r²SCAN gives Cd2OS (space group I-42d) a C11 of 91.7 GPa, a C12 of 75.6 GPa, a C13 of 76.1 GPa, a C33 of 91.7 GPa, a C44 of 29.4 GPa and a C66 of 21.9 GPa.
r²SCAN predicts that Y3Mg3AuZn2 (space group P-62m) has a C11 of 98.6 GPa, a C12 of 37.0 GPa, a C13 of 56.4 GPa, a C33 of 79.3 GPa and a C44 of 52.8 GPa.
r²SCAN predicts that Al2PdSr2 (space group C2/c) has a C11 of 65.1 GPa, a C12 of 26.7 GPa, a C13 of 16.0 GPa, a C22 of 84.0 GPa, a C23 of 23.9 GPa and a C33 of 103 GPa.
r²SCAN predicts that BiGa2In4 (space group Cmmm) (remark: elastically unstable) has a C44 of -4.0 GPa, a C55 of 22.4 GPa and a C66 of -3.3 GPa.
r2SCAN+rVV10 predicts that C4H6FKN2O6S (space group P-1) has a C24 of 0.7 GPa, a C25 of -1.6 GPa, a C26 of 3.8 GPa, a C34 of 1.2 GPa, a C35 of -2.4 GPa and a C36 of 0.0 GPa.
r²SCAN gives monoclinic Bi2O3 a C44 of 23.7 GPa, a C55 of 35.7 GPa, a C66 of 45.1 GPa, a C15 of 11.9 GPa, a C25 of 3.8 GPa and a C35 of 12.1 GPa.
r²SCAN gives IO7VZn2 (space group Pc) a C46 of -1.8 GPa.
r²SCAN predicts that NPSr2Zn (space group P21/m) has a C44 of 35.3 GPa, a C55 of 32.4 GPa, a C66 of 36.8 GPa, a C15 of 3.5 GPa, a C25 of 1.4 GPa and a C35 of 8.9 GPa.
r²SCAN predicts that MgS14Si2Y6 (space group P3) has a C15 of -1.5 GPa.
r2SCAN+rVV10 gives InOBr (space group Pmmn) a C44 of 9.8 GPa, a C55 of 13.9 GPa and a C66 of 44.5 GPa.
r²SCAN predicts that AlPd2Zn3 (space group C2/c) has a C46 of -3.1 GPa.
r2SCAN+rVV10 predicts that Se4TiV (space group P2/m) has a C46 of 4.5 GPa.